When the gas-phase reaction BCl2(OSiMe3) → BCl2 + OSiMe3 is calculated with a collision-limit estimate on CCSD(T)//PBE0-D3(BJ) (remark: not checked against measurements), the log10 of an upper bound on the high-pressure rate constant in s⁻¹ at 200 °C is -50.1, the log10 of an upper bound on the high-pressure rate constant in s⁻¹ at 300 °C is -37.9 and the log10 of an upper bound on the high-pressure rate constant in s⁻¹ at 400 °C is -29.3.
We ran a collision-limit estimate on ωB97M(2)//PBE0-D3(BJ) on the gas-phase reaction InBr3(NHMe2) → InBr3 + HNMe2 (remark: not checked against measurements) and found that its log10 of an upper bound on the high-pressure rate constant in s⁻¹ at 200 °C is 2.8, its log10 of an upper bound on the high-pressure rate constant in s⁻¹ at 300 °C is 5.6 and its log10 of an upper bound on the high-pressure rate constant in s⁻¹ at 400 °C is 7.5.
We ran a collision-limit estimate on ωB97M-V//PBE0-D3(BJ) on the gas-phase reaction [ZnCl(SH)]2 → 2 ZnCl(SH) (remark: not checked against measurements) and found that its log10 of an upper bound on the high-pressure rate constant in s⁻¹ at 200 °C is 8.1, its log10 of an upper bound on the high-pressure rate constant in s⁻¹ at 300 °C is 9.9 and its log10 of an upper bound on the high-pressure rate constant in s⁻¹ at 400 °C is 11.2.
When the gas-phase reaction Hf(CF3)(NMe2)3 → Hf(NMe2)3 + CF3 is calculated with a collision-limit estimate on ωB97M(2)//PBE0-D3(BJ) (remark: not checked against measurements), the log10 of an upper bound on the high-pressure rate constant in s⁻¹ at 200 °C is -20.9, the log10 of an upper bound on the high-pressure rate constant in s⁻¹ at 300 °C is -13.9 and the log10 of an upper bound on the high-pressure rate constant in s⁻¹ at 400 °C is -9.0.
We ran a collision-limit estimate on CCSD(T)//PBE0-D3(BJ) on the gas-phase reaction SiH2 → SiH + H (remark: not checked against measurements) and found that its log10 of an upper bound on the high-pressure rate constant in s⁻¹ at 200 °C is -19.1, its log10 of an upper bound on the high-pressure rate constant in s⁻¹ at 300 °C is -12.9 and its log10 of an upper bound on the high-pressure rate constant in s⁻¹ at 400 °C is -8.6.
We ran a collision-limit estimate on CCSD(T)//PBE0-D3(BJ) on the gas-phase reaction AlEtCl2 → AlEtCl + Cl (remark: not checked against measurements) and found that its log10 of an upper bound on the high-pressure rate constant in s⁻¹ at 200 °C is -37.0, its log10 of an upper bound on the high-pressure rate constant in s⁻¹ at 300 °C is -27.5 and its log10 of an upper bound on the high-pressure rate constant in s⁻¹ at 400 °C is -20.9.
We ran a collision-limit estimate on PBE0-D3(BJ) on the gas-phase reaction Ti(allyl)Cl3 → TiCl3 + allyl (remark: not checked against measurements) and found that its log10 of an upper bound on the high-pressure rate constant in s⁻¹ at 200 °C is 0.5, its log10 of an upper bound on the high-pressure rate constant in s⁻¹ at 300 °C is 3.6 and its log10 of an upper bound on the high-pressure rate constant in s⁻¹ at 400 °C is 5.8.
When the gas-phase reaction ZnMe2(NH3) → ZnMe2 + NH3 is calculated with a collision-limit estimate on ωB97M-V//PBE0-D3(BJ) (remark: not checked against measurements), the log10 of an upper bound on the high-pressure rate constant in s⁻¹ at 200 °C is 12.3, the log10 of an upper bound on the high-pressure rate constant in s⁻¹ at 300 °C is 12.8 and the log10 of an upper bound on the high-pressure rate constant in s⁻¹ at 400 °C is 13.1.
When the gas-phase reaction Cu(nacnac)(thf) → Cu(nacnac) + THF (nacnac: N,N'-dimethyl-2,4-pentanediiminato, thf: tetrahydrofuran) is calculated with a collision-limit estimate on r²SCAN-D4//PBE0-D3(BJ) (remark: not checked against measurements), the log10 of an upper bound on the high-pressure rate constant in s⁻¹ at 200 °C is 12.9.
We ran a collision-limit estimate on ωB97M-V//PBE0-D3(BJ) on the gas-phase reaction TiEt3 → TiEt2 + Et (remark: not checked against measurements) and found that its log10 of an upper bound on the high-pressure rate constant in s⁻¹ at 200 °C is -8.2, its log10 of an upper bound on the high-pressure rate constant in s⁻¹ at 300 °C is -3.5 and its log10 of an upper bound on the high-pressure rate constant in s⁻¹ at 400 °C is -0.2.
When the gas-phase reaction SiPh(NMe2)3 → Si(NMe2)3 + Ph is calculated with a collision-limit estimate on PBE0-D3(BJ) (remark: not checked against measurements), the log10 of an upper bound on the high-pressure rate constant in s⁻¹ at 200 °C is -25.0, the log10 of an upper bound on the high-pressure rate constant in s⁻¹ at 300 °C is -17.0 and the log10 of an upper bound on the high-pressure rate constant in s⁻¹ at 400 °C is -11.5.
When the gas-phase reaction SbCl2(NiPr2) → SbCl2 + NiPr2 is calculated with a collision-limit estimate on r²SCAN-D4//PBE0-D3(BJ) (remark: not checked against measurements), the log10 of an upper bound on the high-pressure rate constant in s⁻¹ at 200 °C is -3.0, the log10 of an upper bound on the high-pressure rate constant in s⁻¹ at 300 °C is 1.0 and the log10 of an upper bound on the high-pressure rate constant in s⁻¹ at 400 °C is 3.9.